Calculated properties

Compound & Space group & Functional & Result & measured \\
\hline
ScMnSi (scandium manganese silicide) & Pnma & r2SCAN meta-GGA & density 4.28 g/cm³; states at Fermi level 0.71 per eV per atom & ScMnSi (Fe2P type, P-62m): density 4.44 g/cm³ (X-ray density, X-ray diffraction) \\
Y-Co-Ir compound Y₄Co₁₉Ir & P6̄m2 & r2SCAN meta-GGA & density 8.22 g/cm³; energy above competing phases 57 meV/atom; cohesive energy 4.82 eV/atom; states at Fermi level 0.88 per eV per atom & - \\
Mn₃Ni₁₄Be₈Si₃ (manganese nickel beryllium silicide) & P4/nmm & r2SCAN meta-GGA & density 6.87 g/cm³; states at Fermi level 0.41 per eV per atom & - \\
V₂O₅ (vanadium oxide) & P6̄2m & r²SCAN+rVV10 & density 2.89 g/cm³; energy above competing phases 216 meV/atom; cohesive energy 5.74 eV/atom & V2O5 (Pmmn): density 3.35 g/cm³ (298 K), cohesive energy 5.68 eV per atom (atomization enthalpy at 298 K, from measured heats, thermochemical cycle) \\
FeSnAs (iron tin arsenide) & P3̄m1 & r²SCAN+rVV10 & density 7.03 g/cm³; energy above competing phases 36 meV/atom; cohesive energy 3.87 eV/atom; states at Fermi level 0.44 per eV per atom & - \\
CoGaGe₂ (cobalt gallium germanide) & Cmcm & r2SCAN meta-GGA & density 6.90 g/cm³; energy above competing phases 255 meV/atom; cohesive energy 3.68 eV/atom; states at Fermi level 0.41 per eV per atom & - \\
Co-Ga-Al compound Co₂Ga₂Al & P3̄m1 & r2SCAN meta-GGA & density 7.05 g/cm³; energy above competing phases 112 meV/atom; cohesive energy 3.97 eV/atom; states at Fermi level 0.69 per eV per atom & - \\
LiLaO2 & P4/mmm & r2SCAN meta-GGA & density 5.73 g/cm³; energy above competing phases 138 meV/atom; cohesive energy 5.70 eV/atom & - \\
NiPdF₄ (nickel palladium fluoride) & P2₁/c & r²SCAN+U & density 5.36 g/cm³; energy above competing phases 15 meV/atom & - \\
K3SrF5 & P21/m & r2SCAN meta-GGA & density 2.99 g/cm³; energy above competing phases 31 meV/atom; cohesive energy 4.31 eV/atom & - \\
LiFeAlTe₄ (lithium iron aluminum telluride) & Pc & r2SCAN meta-GGA & density 4.73 g/cm³; energy above competing phases 178 meV/atom; cohesive energy 3.05 eV/atom; states at Fermi level 0.32 per eV per atom & - \\
Nb-Mn-Al compound NbMn₄Al₈ & I4/mmm & DFT (PBEsol) & density 4.97 g/cm³; energy above competing phases 62 meV/atom; states at Fermi level 0.60 per eV per atom & - \\
Ba-Sc-Rh-Bi compound Ba₃ScRhBi₄ & C2/m & r2SCAN meta-GGA & density 7.50 g/cm³; energy above competing phases 75 meV/atom; cohesive energy 3.67 eV/atom; states at Fermi level 0.41 per eV per atom & - \\
Sc₂Si (scandium silicide) & Pmma & r2SCAN meta-GGA & density 3.20 g/cm³; energy above competing phases 35 meV/atom; cohesive energy 4.93 eV/atom; states at Fermi level 0.57 per eV per atom & - \\
BiSb₂Se₅ & Pnnm & r²SCAN+rVV10 & density 6.35 g/cm³; energy above competing phases 10 meV/atom; cohesive energy 3.01 eV/atom & - \\
Sr₂AlIrS₅ (strontium aluminum iridium sulfide) & Cmcm & r2SCAN meta-GGA & density 4.73 g/cm³; energy above competing phases 184 meV/atom; cohesive energy 4.67 eV/atom & - \\